Relaxed structures from a DFT study of these cases:
- an O vacancy with added 2 H near the interface of amorphous Al2O3 on amorphous SiO2
- an O vacancy near the interface of amorphous Al2O3 on amorphous SiO2

They can include metastable forms and reference structures, such as a clean host or a free molecule. Learned potentials proposed many of the starting structures, and made any amorphous part.

A periodic cell (Al52H2O147Si35, charge +4), relaxed in r2SCAN:
236
Lattice="11 0 0 0 11 0 0 0 24.3453" pbc="T T T"
Al 2.495 8.373 -0.001
Al 5.531 1.039 0.12
Al 2.663 2.906 0.143
O 3.047 6.362 0.202
Si 7.221 7.48 0.232
O 1.182 1.993 0.374
Si 9.004 5.2 0.382
O 4.269 8.793 0.376
O 4.25 2.189 0.548
Al 6.139 4.92 0.575
O 2.336 10.313 0.606
Al 0.844 0.276 0.743
Al 10.696 2.89 0.848
Al 10.018 7.793 1.046
O 7.758 4.38 1.136
O 8.242 8.36 1.191
O 9.68 1.586 1.261
O 6.2 6.665 1.283
Al 3.838 10.17 1.504
O 9.652 6.105 1.633
O 5.265 0.177 1.72
O 2.023 7.984 1.666
O 2.783 3.688 1.814
Al 2.645 6.378 1.953
O 5.541 4.208 2.088
Al 4.333 2.967 2.205
O 0.144 3.693 2.398
O 10.693 8.531 2.415
Al 8.591 1.306 2.528
O 0.705 10.953 2.527
Al 1.405 9.267 2.725
Al 7.804 9.115 2.782
O 7.637 10.833 2.812
Al 7.199 4.028 2.934
Al 10.391 5.179 2.95
Al 5.664 6.697 3.026
O 7.119 2.234 3.055
O 3.177 9.924 3.116
Al 1.722 3.757 3.239
O 1.556 5.631 3.187
O 3.922 6.523 3.245
Al 5.973 0.801 3.267
O 8.826 4.387 3.557
O 6.498 8.15 3.595
O 4.469 1.975 3.67
Al 0.337 0.92 3.922
O 9.66 1.522 3.979
O 6.443 5.451 4.103
O 8.831 8.551 4.072
O 1.56 2.165 4.173
Al 10.463 7.939 4.164
O 1.132 8.553 4.319
O 10.309 6.186 4.38
O 3.009 4.076 4.525
O 5.553 10.644 4.577
Al 2.891 5.843 4.702
Al 3.838 10.194 4.709
Al 3.209 2.341 5.062
Al 9.05 5.061 5.19
Al 7.542 8.039 5.223
O 0.262 10.852 5.39
Al 9.27 2.388 5.455
O 3.052 0.542 5.636
O 3.38 8.709 5.598
O 10.334 3.817 5.833
Al 5.892 5.664 5.779
O 7.995 3.585 5.864
O 1.705 6.553 6.027
O 8.441 6.585 6.011
Al 1.54 8.34 5.975
O 4.148 5.958 6.065
O 7.95 9.681 6.104
Al 6.482 10.745 6.125
O 6.138 7.394 6.235
O 10.432 8.393 6.186
Al 9.711 10.235 6.298
O 6.467 1.393 6.436
Al 1.598 0.115 6.52
O 9.434 1.111 6.653
O 5.761 4.267 6.846
Al 4.555 8.133 6.764
Al 6.882 2.908 7.034
O 3.253 3.043 6.991
O 5.475 9.681 7.043
Al 9.723 7.093 7.259
O 1.614 9.547 7.362
Al 4.143 4.573 7.516
Al 10.285 3.953 7.588
Al 1.527 5.879 7.638
O 1.038 1.318 7.654
H 7.702 8.195 7.693
O 0.973 4.229 7.82
O 9.351 5.389 8.007
Al 1.933 2.762 8.143
O 9.912 10.277 8.127
Al 10.355 1.037 8.296
H 8.359 5.309 8.285
O 0.254 6.959 8.31
O 3.06 5.75 8.402
O 8.339 7.989 8.424
O 3.875 8.566 8.43
O 9.861 2.702 8.718
O 7.31 2.888 8.778
Al 5.428 9.666 8.786
O 7.018 5.477 8.983
Al 2.351 9.278 8.955
O 7.099 10.558 9.001
Al 8.609 9.738 9.133
O 4.597 4.255 9.316
O 4.811 0.103 9.569
Al 7.197 7.017 9.62
Al 6.275 3.989 9.696
O 6.007 8.289 9.836
O 1.786 2.606 9.896
O 2.341 10.66 10.039
Al 8.732 2.997 10.109
Al 0.399 6.823 10.105
O 10.813 0.706 10.199
Al 6.432 0.773 10.215
Al 3.309 5.192 10.158
O 1.77 8.049 10.219
O 1.416 5.399 10.332
O 8.326 1.305 10.675
Al 1.539 1.077 10.845
O 5.695 2.35 10.798
O 9.075 9.797 10.785
O 10.109 3.913 11.023
O 9.929 7.103 10.966
O 4.024 6.626 11.098
Al 3.977 10.717 11.066
Si 9.541 0.273 11.174
Al 1.16 3.79 11.203
O 7.451 3.889 11.232
O 7.33 6.915 11.344
Si 2.84 7.738 11.454
Al 5.528 7.866 11.548
O 2.983 4.068 11.634
O 3.889 8.978 11.578
O 5.842 10.9 11.753
O 3.023 0.785 12.093
Si 6.339 3.04 12.146
Si 8.78 7.046 12.131
O 0.829 2.185 12.221
Si 9.96 4.432 12.596
O 1.896 7.235 12.643
O 9.924 0.521 12.708
O 5.282 4.074 12.837
O 0.59 4.852 12.769
O 9.026 5.659 12.947
Si 3.667 4 13.122
O 5.949 8.239 13.149
O 6.84 1.89 13.157
O 8.615 8.24 13.178
Si 6.22 0.371 13.298
Si 10.655 1.824 13.363
O 9.665 3.115 13.45
Si 1.544 5.963 13.627
Si 3.331 1.038 13.714
O 3.304 2.643 13.908
O 2.951 5.22 13.941
O 4.794 0.454 14.043
Si 7.249 8.712 13.977
O 7.245 10.359 13.986
O 2.262 0.21 14.555
O 0.119 1.542 14.846
O 0.588 6.485 14.759
O 7.279 8.083 15.43
Si 1.137 0.585 15.679
O 0.388 10.297 16.218
Si 10.958 6.572 16.273
O 9.768 5.487 16.424
O 10.335 8.03 16.543
O 1.835 1.384 16.847
Si 6.953 7.995 17.016
O 1.203 6.284 17.228
O 5.459 7.414 17.208
Si 10.741 9.361 17.375
O 7.121 9.531 17.564
O 8.195 1.273 17.712
O 1.819 3.782 17.661
O 7.843 6.814 17.663
Si 8.841 5.555 17.781
O 3.25 8.395 17.942
O 8.165 4.078 17.966
O 9.53 10.089 18.123
Si 1.94 2.271 18.18
Si 1.968 5.28 18.229
O 3.512 5.762 18.209
Si 4.289 7.193 18.274
Si 8.05 10.702 18.253
O 0.758 8.972 18.545
Si 8.033 2.616 18.674
O 3.381 2.022 18.871
O 9.839 6.006 18.971
Si 2.268 9.038 19.05
O 0.82 1.795 19.276
O 2.669 10.559 19.317
O 6.567 2.382 19.353
O 1.247 5.277 19.684
O 4.818 7.309 19.825
O 7.443 10.914 19.756
O 9.121 2.581 19.903
Si 3.414 0.825 19.966
Si 10.799 5.768 20.245
O 4.916 0.433 20.289
Si 6.395 1.052 20.279
O 2.439 8.144 20.387
Si 0.892 1.423 20.873
Si 3.776 7.536 21.046
O 2.485 1.293 21.24
O 9.941 4.781 21.185
O 0.098 6.993 21.208
Si 9.678 3.219 21.291
O 0.139 0.078 21.353
O 0.116 2.578 21.693
O 6.62 1.478 21.808
O 3.476 6.208 21.91
O 4.374 8.631 22.084
O 9.923 8.996 22.166
O 8.62 2.975 22.5
Si 0.061 7.888 22.518
Si 10.168 10.535 22.542
O 8.785 0.348 22.653
Si 7.824 1.615 22.858
O 1.538 8.388 22.947
O 2.651 4.082 23.279
Si 3.573 5.386 23.282
Si 5.126 9.213 23.341
O 5.162 10.785 23.376
O 6.549 8.447 23.535
O 5.117 4.99 23.598
O 8.009 6.232 23.89
O 10.514 7.191 23.891
O 10.782 10.483 24.037
O 10.136 4.226 24.246
O 7.1 1.71 24.312

A periodic cell (Al52H2O147Si35, charge +4), relaxed in r2SCAN:
236
Lattice="11 0 0 0 11 0 0 0 24.3453" pbc="T T T"
Al 5.454 1.001 0.077
Al 2.589 2.877 0.086
O 2.974 6.316 0.15
Si 7.194 7.418 0.242
O 4.239 8.721 0.343
O 1.126 1.951 0.365
Si 8.995 5.15 0.429
O 4.147 2.121 0.506
Al 6.129 4.849 0.553
O 2.326 10.26 0.553
Al 0.84 0.215 0.698
Al 10.628 2.835 0.842
Al 9.99 7.72 1.109
O 9.602 1.529 1.205
O 7.751 4.34 1.177
O 8.207 8.29 1.221
O 6.159 6.605 1.274
Al 3.808 10.105 1.46
O 1.951 7.918 1.634
O 5.214 0.137 1.681
O 2.708 3.702 1.744
O 9.65 6.039 1.683
Al 2.53 6.276 1.9
O 5.511 4.095 2.013
Al 4.249 2.935 2.145
O 0.029 3.612 2.412
Al 8.549 1.248 2.495
O 10.649 8.455 2.492
O 0.674 10.848 2.474
Al 1.364 9.178 2.728
O 7.565 10.788 2.737
Al 7.726 9.07 2.78
Al 7.166 4.022 2.974
Al 5.58 6.628 3.003
O 7.12 2.205 3.08
Al 10.365 5.138 3.057
O 1.42 5.561 3.147
O 3.169 9.835 3.086
Al 5.955 0.798 3.195
Al 1.627 3.666 3.182
O 3.824 6.457 3.169
O 4.436 1.925 3.597
O 6.39 8.117 3.607
O 8.786 4.382 3.675
Al 0.319 0.825 3.864
O 9.624 1.361 3.935
O 1.589 2.02 4.022
O 6.287 5.347 4.024
O 8.748 8.577 4.105
Al 10.393 7.94 4.243
O 2.913 3.985 4.42
O 1.108 8.539 4.375
O 10.263 6.199 4.487
Al 2.951 5.722 4.647
Al 3.873 10.221 4.629
O 5.578 10.701 4.58
Al 3.187 2.289 4.978
Al 7.413 8.103 5.232
Al 9.05 5.105 5.341
Al 9.353 2.319 5.38
O 0.251 10.816 5.389
O 3.051 0.498 5.582
O 10.639 3.496 5.598
O 3.515 8.752 5.611
O 7.885 6.424 5.731
Al 6.102 5.788 5.796
O 4.268 5.692 5.867
Al 1.796 8.305 5.914
O 8.218 3.549 5.995
O 1.831 6.549 6.052
O 7.876 9.744 6.125
Al 6.495 10.907 6.118
O 10.24 8.386 6.194
Al 9.659 10.214 6.284
O 6.016 7.566 6.444
Al 1.607 0.091 6.473
O 6.47 1.538 6.507
O 9.434 1.046 6.632
O 3.359 2.978 6.836
Al 4.616 8.47 6.931
Al 6.994 3.027 7.073
O 5.982 4.468 7.062
O 9.72 5.434 7.148
O 5.455 10.003 7.158
Al 10.585 3.924 7.27
Al 4.209 4.564 7.323
O 1.68 9.495 7.332
Al 9.965 7.123 7.35
O 1.163 1.301 7.663
Al 1.696 5.912 7.695
H 7.722 7.951 7.687
O 1.219 4.233 7.778
O 9.936 10.245 8.13
Al 10.437 1.033 8.197
Al 2.161 2.747 8.163
O 3.317 5.923 8.334
O 0.389 6.975 8.417
O 9.993 2.764 8.497
O 8.339 7.843 8.465
O 3.99 8.81 8.602
O 7.319 3.048 8.874
Al 5.529 9.913 8.895
Al 2.376 9.389 8.974
Al 8.624 9.729 9.139
O 7.173 10.677 9.123
O 4.282 3.901 9.154
O 4.923 0.37 9.701
Al 5.944 3.858 9.667
Al 7.122 6.992 9.678
Al 8.859 2.972 9.804
O 6.297 5.536 9.753
O 1.861 2.673 9.924
O 6.151 8.424 9.986
O 2.398 10.784 10.034
O 10.828 0.778 10.131
Al 3.452 5.274 10.085
Al 0.61 6.856 10.177
O 1.859 8.168 10.236
O 1.61 5.416 10.253
Al 6.562 0.905 10.409
O 8.391 1.432 10.681
Al 1.529 1.177 10.826
O 9.093 9.873 10.79
O 9.644 4.099 10.889
Si 9.595 0.342 11.148
O 6.019 2.671 11.057
O 4.03 6.791 11.099
Al 3.974 10.883 11.103
O 10.348 7.42 11.151
Al 1.433 3.89 11.334
O 7.911 6.762 11.261
Si 2.826 7.857 11.526
Al 5.336 8.074 11.53
H 7.495 5.945 11.637
O 3.236 4.162 11.686
O 3.861 9.141 11.683
O 5.85 0.032 11.87
O 3.002 0.899 12.126
O 0.814 2.285 12.152
O 7.572 4.275 12.347
Si 9.236 7.214 12.269
Si 9.219 4.347 12.458
Si 6.413 3.19 12.61
O 10.003 0.583 12.672
O 0.81 4.876 12.665
O 1.919 7.33 12.698
O 6.167 8.053 12.979
O 9.403 5.829 13.055
O 8.752 8.388 13.222
Si 10.685 1.929 13.328
O 5.246 4.035 13.301
Si 3.632 4.077 13.295
O 6.875 1.869 13.405
O 9.645 3.146 13.403
Si 6.167 0.399 13.46
Si 1.527 5.967 13.608
Si 3.236 1.108 13.766
O 3.1 2.704 13.975
Si 7.301 8.655 13.968
O 4.71 0.55 14.123
O 2.979 5.344 14.051
O 7.107 10.278 14.088
O 2.177 0.197 14.53
O 0.566 6.517 14.733
O 0.123 1.637 14.816
O 7.261 7.948 15.378
Si 1.058 0.602 15.662
Si 10.93 6.559 16.235
O 0.241 10.346 16.176
O 9.741 5.471 16.403
O 10.294 8.02 16.504
O 1.805 1.347 16.835
Si 6.929 7.926 16.979
O 1.157 6.27 17.213
O 5.43 7.36 17.158
Si 10.688 9.349 17.341
O 7.103 9.48 17.474
O 1.755 3.755 17.635
O 8.171 1.22 17.68
O 7.809 6.76 17.655
Si 8.831 5.516 17.769
O 8.169 4.029 17.947
O 3.234 8.359 17.893
O 9.482 10.025 18.145
Si 1.887 2.249 18.165
Si 1.92 5.255 18.202
O 3.471 5.721 18.167
Si 4.258 7.145 18.229
Si 8.004 10.649 18.218
O 0.751 8.966 18.468
Si 8.011 2.564 18.649
O 3.324 2.015 18.869
O 9.816 5.986 18.96
Si 2.254 9.01 18.997
O 0.762 1.758 19.245
O 6.531 2.336 19.3
O 2.651 10.532 19.251
O 1.216 5.252 19.667
O 7.361 10.852 19.703
O 4.789 7.264 19.776
Si 3.361 0.795 19.941
O 9.074 2.51 19.895
Si 6.346 1.016 20.24
Si 10.767 5.729 20.24
O 4.862 0.416 20.271
O 2.419 8.121 20.34
Si 0.825 1.368 20.84
Si 3.752 7.498 21.004
O 9.893 4.724 21.145
O 2.413 1.219 21.214
O 0.063 6.925 21.24
O 0.037 0.035 21.289
Si 9.637 3.165 21.277
O 0.079 2.532 21.674
O 6.588 1.449 21.762
O 3.453 6.17 21.865
O 4.377 8.577 22.041
O 9.877 8.941 22.155
O 8.589 2.919 22.492
Si 0.024 7.85 22.533
Si 10.105 10.489 22.511
O 8.71 0.283 22.65
Si 7.77 1.57 22.839
O 1.513 8.352 22.913
O 2.632 4.036 23.207
Si 3.547 5.346 23.239
Si 5.11 9.147 23.317
O 5.144 10.72 23.346
O 6.533 8.387 23.536
O 5.09 4.97 23.581
O 8.005 6.176 23.917
O 10.501 7.19 23.935
O 10.765 10.467 23.981
O 10.112 4.189 24.235
O 7.011 1.7 24.272
Al 2.461 8.299 24.316

A periodic cell (Al52H2O147Si35, charge +3, net moment 1 μB), relaxed in r2SCAN:
236
Lattice="11 0 0 0 11 0 0 0 24.3453" pbc="T T T"
Al 5.39 1.019 0.089
Al 2.528 2.908 0.093
O 2.912 6.336 0.153
Si 7.169 7.424 0.212
O 4.211 8.713 0.321
O 1.071 1.971 0.372
Si 8.973 5.185 0.443
O 4.084 2.145 0.496
Al 6.073 4.809 0.551
O 2.368 10.294 0.56
Al 0.872 0.229 0.713
Al 10.568 2.851 0.862
O 6.111 6.551 1.149
O 9.514 1.57 1.222
O 7.724 4.376 1.181
Al 9.913 7.768 1.164
O 8.15 8.32 1.205
Al 3.846 10.058 1.516
O 1.872 7.98 1.635
O 5.189 0.19 1.704
O 2.657 3.726 1.735
O 9.606 6.065 1.712
Al 2.429 6.318 1.879
O 5.487 4.085 2.036
Al 4.198 2.958 2.141
O 10.965 3.625 2.43
O 10.555 8.536 2.55
O 0.657 10.888 2.485
Al 8.539 1.301 2.572
Al 7.5 9.11 2.76
Al 1.306 9.208 2.785
O 7.552 10.854 2.784
Al 5.475 6.789 2.856
Al 7.153 4.118 2.989
O 5.924 8.445 3.01
O 7.116 2.281 3.139
Al 10.331 5.174 3.089
O 1.317 5.594 3.101
O 3.737 6.477 3.112
O 3.109 9.881 3.11
Al 5.96 0.86 3.216
Al 1.579 3.716 3.174
O 4.411 1.967 3.595
O 8.767 4.398 3.772
Al 0.329 0.874 3.884
O 6.329 5.588 3.905
O 9.637 1.419 3.991
O 1.583 2.075 4.013
O 8.482 8.441 4.066
Al 10.262 8.002 4.261
O 2.881 4.059 4.379
O 1.02 8.578 4.432
O 10.233 6.266 4.492
Al 2.956 5.784 4.625
Al 3.892 10.306 4.605
O 5.584 10.827 4.654
Al 3.178 2.359 4.962
Al 9.401 2.452 5.4
Al 9.121 5.178 5.444
O 0.292 10.896 5.426
O 3.063 0.565 5.573
O 10.698 3.625 5.591
O 3.535 8.854 5.588
Al 6.139 5.946 5.688
Al 7.747 8.197 5.652
O 4.295 5.79 5.795
O 7.927 6.419 5.908
Al 1.86 8.373 5.905
O 1.883 6.62 6.076
O 6.03 7.745 6.102
O 7.976 9.976 6.149
Al 6.501 0.006 6.191
O 8.313 3.638 6.156
O 10.014 8.452 6.165
Al 9.722 10.409 6.348
Al 1.658 0.176 6.517
O 9.565 1.227 6.688
O 6.524 1.62 6.664
O 3.421 3.041 6.711
Al 4.687 8.548 6.852
O 5.999 4.602 6.985
Al 6.98 3.17 7.121
Al 4.249 4.618 7.202
O 9.944 5.56 7.176
Al 10.719 4.008 7.282
O 1.684 9.551 7.329
O 5.593 9.995 7.258
Al 10.044 7.262 7.487
O 1.298 1.427 7.706
Al 1.799 5.975 7.731
O 1.355 4.279 7.81
Al 10.576 1.184 8.236
Al 2.432 2.863 8.247
O 10.061 10.417 8.156
O 3.45 5.907 8.329
O 0.558 7.093 8.482
O 3.976 8.758 8.512
O 10.029 2.911 8.571
O 8.813 7.97 8.603
O 7.184 3.208 8.964
O 4.145 3.687 9.023
Al 2.423 9.417 8.973
Al 5.629 9.645 8.986
Al 8.812 9.667 9.12
Al 7.491 6.904 9.208
O 7.275 10.445 9.333
O 4.996 0.153 9.735
Al 8.728 2.929 9.719
O 6.173 8.03 9.705
Al 5.701 3.681 9.861
O 1.898 2.732 9.977
O 2.444 10.842 10.003
Al 3.669 5.373 10.104
O 10.913 0.923 10.152
Al 0.788 6.949 10.247
O 1.678 5.44 10.272
O 1.896 8.309 10.345
O 5.568 5.325 10.424
Al 6.575 0.687 10.477
H 10.357 4.458 10.542
O 8.42 1.383 10.624
Al 1.634 1.219 10.833
O 9.446 9.855 10.774
O 9.545 4.077 10.902
O 7.828 6.696 10.989
Si 9.71 0.403 11.127
O 5.952 2.444 11.149
O 3.953 6.904 11.115
H 10.186 8.568 11.06
Al 5.801 7.004 11.216
O 10.326 7.548 11.197
Al 4.006 10.811 11.156
Al 1.635 3.9 11.367
O 3.369 4.157 11.738
Si 2.912 8.017 11.673
O 5.859 10.933 11.938
O 3.686 9.335 12
O 3.097 1.014 12.08
Si 8.927 7.125 12.097
O 0.887 2.302 12.206
O 7.576 3.998 12.339
Si 9.119 4.315 12.576
O 0.834 4.883 12.606
O 10.008 0.655 12.671
Si 6.396 2.969 12.689
O 1.875 7.325 12.685
O 6.041 7.695 12.798
O 9.343 5.833 12.95
O 8.53 8.31 13.071
Si 10.756 1.95 13.359
O 5.295 3.865 13.434
Si 3.689 4.051 13.362
Si 6.097 0.247 13.523
O 6.913 1.675 13.5
O 9.749 3.2 13.472
Si 1.552 5.964 13.576
Si 3.218 1.125 13.734
Si 7.052 8.398 13.841
O 3.054 2.712 14.024
O 3.005 5.344 14.049
O 6.844 9.995 14.143
O 4.663 0.569 14.171
O 2.115 0.198 14.428
O 0.564 6.418 14.723
O 0.095 1.62 14.867
O 7.114 7.687 15.264
Si 1.069 0.564 15.637
Si 10.939 6.495 16.218
O 0.277 10.293 16.157
O 9.752 5.406 16.399
O 10.306 7.963 16.458
O 1.857 1.299 16.794
Si 6.884 7.816 16.88
O 1.154 6.218 17.216
O 5.393 7.276 17.17
Si 10.684 9.293 17.3
O 7.111 9.392 17.302
O 8.157 1.157 17.603
O 7.789 6.689 17.59
O 1.713 3.701 17.658
Si 8.83 5.471 17.757
O 8.183 3.974 17.934
O 3.192 8.276 17.873
Si 1.879 2.183 18.142
O 9.456 9.965 18.069
Si 7.969 10.569 18.101
Si 1.887 5.202 18.227
O 3.443 5.651 18.213
Si 4.226 7.081 18.247
O 0.718 8.923 18.458
Si 8.006 2.489 18.598
O 3.308 1.971 18.868
O 9.791 6.003 18.947
Si 2.227 8.955 18.973
O 0.746 1.644 19.19
O 6.518 2.255 19.223
O 2.658 10.475 19.191
O 7.291 10.745 19.571
O 1.161 5.225 19.679
O 4.755 7.245 19.786
Si 3.341 0.731 19.919
O 9.058 2.414 19.853
Si 6.336 0.933 20.166
O 4.842 0.365 20.254
Si 10.712 5.71 20.252
O 2.38 8.087 20.328
Si 0.793 1.32 20.803
Si 3.722 7.502 21.017
O 9.788 4.678 21.072
O 2.375 1.128 21.183
Si 9.618 3.11 21.223
O 10.944 0.045 21.297
O 0.011 6.849 21.32
O 0.104 2.557 21.573
O 6.643 1.363 21.667
O 3.438 6.181 21.886
O 4.345 8.62 22.009
O 9.872 8.921 22.183
O 8.62 2.828 22.461
Si 0.02 7.837 22.578
Si 10.075 10.469 22.555
O 8.656 0.205 22.753
Si 7.74 1.523 22.823
O 1.515 8.37 22.883
O 2.533 4.063 23.205
Si 3.483 5.351 23.262
Si 5.086 9.152 23.305
O 5.14 10.726 23.353
O 6.503 8.376 23.484
O 5.007 4.894 23.592
O 8.055 6.225 23.89
O 10.548 7.249 24.023
O 10.797 10.478 23.992
O 6.916 1.766 24.198
O 10.076 4.21 24.241
Al 2.412 8.387 24.326

A periodic cell (Al52H2O147Si35, charge +3, net moment 1 μB), relaxed in r2SCAN:
236
Lattice="11 0 0 0 11 0 0 0 24.3453" pbc="T T T"
Al 5.409 1.002 0.076
Al 2.532 2.875 0.072
O 2.914 6.343 0.156
Si 7.166 7.442 0.211
O 1.063 1.947 0.336
O 4.212 8.725 0.327
Si 8.951 5.192 0.4
O 4.108 2.135 0.464
Al 6.041 4.836 0.521
O 2.37 10.314 0.561
Al 0.854 0.216 0.715
Al 10.564 2.833 0.831
O 7.689 4.373 1.106
Al 9.912 7.792 1.141
O 9.533 1.537 1.22
O 6.109 6.564 1.154
O 8.146 8.335 1.21
Al 3.838 10.062 1.525
O 1.903 8.011 1.643
O 5.192 0.184 1.705
O 2.664 3.655 1.73
O 9.578 6.083 1.664
Al 2.439 6.348 1.876
O 5.466 4.102 2.012
Al 4.214 2.926 2.114
O 10.974 3.58 2.405
O 0.661 10.88 2.499
Al 8.539 1.29 2.562
O 10.574 8.505 2.557
Al 7.504 9.086 2.791
Al 1.313 9.201 2.814
O 7.567 10.834 2.816
Al 7.134 4.094 2.913
Al 5.487 6.773 2.878
Al 10.384 5.183 2.969
O 1.266 5.581 2.967
O 5.926 8.429 3.049
O 7.099 2.267 3.088
Al 1.585 3.717 3.141
O 3.735 6.465 3.144
O 3.115 9.88 3.13
Al 5.961 0.844 3.217
O 4.401 1.972 3.595
O 8.777 4.379 3.591
Al 0.317 0.872 3.886
O 6.359 5.562 3.914
O 9.634 1.446 3.994
O 1.534 2.105 4.074
O 8.495 8.361 4.065
Al 10.278 7.941 4.252
O 2.843 4.08 4.381
O 10.252 6.195 4.463
O 1.028 8.533 4.462
Al 3.911 10.286 4.627
Al 3.039 5.774 4.694
O 5.59 10.842 4.671
Al 3.164 2.363 4.964
Al 9.062 5.051 5.211
Al 9.375 2.42 5.433
O 0.271 10.862 5.411
O 3.05 0.545 5.562
O 3.595 8.805 5.588
O 10.515 3.783 5.691
Al 6.202 5.88 5.719
Al 7.848 8.139 5.695
O 4.368 5.751 5.83
O 8.027 6.309 5.931
Al 1.917 8.344 5.918
O 8.153 3.583 5.971
O 1.942 6.592 6.117
O 7.996 9.961 6.108
O 6.133 7.667 6.169
O 9.947 8.369 6.173
Al 6.516 10.974 6.21
Al 9.715 10.412 6.349
Al 1.642 0.157 6.505
O 9.575 1.214 6.688
O 3.424 3.036 6.699
O 6.534 1.553 6.79
Al 4.742 8.475 6.867
O 6.046 4.574 7.043
Al 7.003 3.117 7.171
Al 4.299 4.576 7.26
O 1.688 9.533 7.312
O 5.631 9.929 7.253
Al 10.697 3.992 7.405
Al 10.052 7.322 7.587
O 1.278 1.425 7.671
O 9.741 5.52 7.676
O 1.352 4.295 7.768
H 8.761 5.424 7.806
Al 1.876 5.972 7.814
O 10.059 10.387 8.148
Al 2.433 2.846 8.234
Al 10.575 1.159 8.273
O 3.531 5.885 8.349
O 0.578 7.091 8.461
O 3.969 8.747 8.495
O 9.994 2.851 8.551
O 8.787 7.995 8.64
O 7.285 3.273 8.991
O 4.192 3.643 9.003
Al 2.424 9.415 8.978
Al 5.62 9.653 8.995
Al 8.809 9.693 9.164
Al 7.457 6.942 9.276
O 7.269 10.447 9.334
O 4.997 0.169 9.711
O 6.135 8.039 9.728
Al 5.757 3.696 9.85
O 1.86 2.739 9.93
Al 8.824 3.012 9.854
O 2.441 10.859 9.977
O 10.916 0.906 10.154
Al 3.671 5.345 10.156
O 1.722 5.466 10.174
Al 0.759 6.916 10.276
O 1.876 8.294 10.332
O 5.57 5.333 10.424
Al 6.584 0.713 10.47
O 8.427 1.379 10.634
Al 1.634 1.244 10.837
O 9.448 9.866 10.801
O 9.71 4.072 10.911
O 7.796 6.713 11.015
O 5.956 2.441 11.116
O 3.941 6.893 11.147
H 10.181 8.558 11.092
Al 4.014 10.837 11.137
Si 9.71 0.418 11.154
O 10.303 7.538 11.197
Al 1.483 3.946 11.284
Al 5.779 7.007 11.26
O 3.281 4.153 11.681
Si 2.902 8.029 11.663
O 3.695 9.345 11.945
O 5.852 10.948 11.922
O 3.087 1.021 12.063
Si 8.918 7.095 12.128
O 0.883 2.338 12.192
O 7.591 4.001 12.285
Si 9.179 4.297 12.44
O 0.821 4.986 12.546
O 10.034 0.67 12.689
Si 6.411 2.998 12.654
O 1.87 7.385 12.703
O 6.024 7.723 12.823
O 9.309 5.806 12.963
O 8.527 8.306 13.078
O 5.265 3.891 13.337
Si 3.653 4.053 13.293
Si 10.75 2 13.357
Si 6.092 0.268 13.507
O 6.891 1.702 13.488
O 9.738 3.231 13.473
Si 1.552 5.999 13.561
Si 3.211 1.135 13.72
Si 7.055 8.422 13.848
O 3.053 2.721 14.002
O 3 5.351 14.001
O 6.856 10.024 14.128
O 4.652 0.566 14.154
O 2.111 0.206 14.416
O 0.579 6.425 14.732
O 0.119 1.668 14.862
O 7.111 7.722 15.277
Si 1.063 0.584 15.619
O 0.251 10.318 16.128
Si 10.941 6.505 16.217
O 9.753 5.42 16.411
O 10.311 7.975 16.454
O 1.859 1.282 16.798
Si 6.88 7.833 16.89
O 1.147 6.227 17.229
O 5.394 7.277 17.182
Si 10.68 9.317 17.278
O 7.094 9.409 17.323
O 8.149 1.174 17.608
O 1.712 3.697 17.648
O 7.793 6.712 17.6
Si 8.83 5.489 17.762
O 8.184 3.992 17.949
O 3.191 8.281 17.871
Si 1.884 2.18 18.135
O 9.451 9.979 18.057
Si 7.967 10.584 18.103
Si 1.881 5.196 18.222
O 3.437 5.651 18.214
Si 4.219 7.081 18.246
O 0.723 8.968 18.437
Si 8.008 2.505 18.601
O 3.316 1.979 18.861
O 9.787 6.017 18.961
Si 2.227 8.972 18.962
O 0.759 1.642 19.197
O 6.525 2.275 19.242
O 2.677 10.482 19.202
O 7.307 10.763 19.583
O 1.154 5.202 19.676
O 4.736 7.244 19.792
Si 3.356 0.747 19.918
O 9.065 2.417 19.855
Si 6.348 0.947 20.175
O 4.854 0.38 20.262
Si 10.713 5.703 20.252
O 2.36 8.101 20.32
Si 0.815 1.335 20.811
Si 3.693 7.502 21.012
O 9.779 4.683 21.081
O 2.398 1.152 21.188
Si 9.626 3.112 21.222
O 10.985 0.059 21.339
O 0.039 6.83 21.326
O 0.118 2.574 21.57
O 6.65 1.367 21.683
O 3.384 6.181 21.875
O 4.328 8.6 22.021
O 9.893 8.916 22.152
O 8.641 2.814 22.472
Si 0.038 7.837 22.563
Si 10.091 10.455 22.561
O 8.672 0.19 22.748
Si 7.759 1.51 22.827
O 1.527 8.383 22.877
O 2.514 4.063 23.218
Si 3.455 5.358 23.251
Si 5.077 9.153 23.299
O 5.129 10.726 23.335
O 6.501 8.393 23.486
O 4.988 4.915 23.558
O 8.047 6.255 23.863
O 10.562 7.264 24.013
O 10.777 10.422 24.024
O 6.948 1.727 24.215
O 10.069 4.211 24.238
Al 2.416 8.412 24.323
